With DFT-r2SCAN, we obtain for RhCuGa2 (space group Fm-3m) an enthalpy of formation of -0.3 eV/atom. Calculations on MgZr4C3 (space group R-3m) with DFT-r2SCAN yield an enthalpy of formation of -0.8 eV/atom. Calculations on MgBe2N2 (space group P-3m1, trigonal) with DFT-r2SCAN yield an enthalpy of formation of -1.2 eV/atom. Calculations on LiSc3O4 (space group I4/mmm, tetragonal) with DFT-r2SCAN yield an enthalpy of formation of -3.2 eV/atom. Calculations on Sr5Nb4O15 (space group P-3c1) with DFT-r2SCAN yield an enthalpy of formation of -3.2 eV/atom. Calculations on Li4Ba3Bi4 (space group Immm, orthorhombic) with r2SCAN+rVV10 yield an enthalpy of formation of -1.0 eV/atom. With rev-vdW-DF2, we obtain for Sn4P3 (space group R-3m) an enthalpy of formation of -0.1 eV/atom. With DFT-r2SCAN, we obtain for Dy2Rh3In (space group P-3m1, trigonal) an enthalpy of formation of -0.9 eV/atom.